Calculations on substitutional O on the N site adjacent to a vacancy on the B sublattice in hexagonal boron nitride (at the measured lattice, charge -1, spin 1/2, about C2v symmetry, nucleus: B with 3 N at 1.39 to 1.47 Å, 1.39 Å from the atom with the most spin, mean of 2 alike) with r2SCAN on HSE06 geometries (remark: in a test radical the isotropic part was over 25% off the all-electron value) yield an a_iso(¹¹B) of -11.5 MHz and an A_dip(¹¹B) (A∥ = A_iso + 2A_dip) of 3.28 MHz.